Computed values

[rev-vdW-DF2] elementary step CHCC* → CH* + C2* on the Al-terminated D0₂₃-ZrAl3(110) slab (remark: not checked against measurements): reaction energy E_rxn, non-interacting separate adsorbates = 0.52 eV
[rev-vdW-DF2] the reaction C2* → 2 C* on Al/Co-terminated CoAl(110) (remark: not checked against measurements; the program warned about an electronic state): reaction energy E_rxn, non-interacting separate adsorbates = -0.50 eV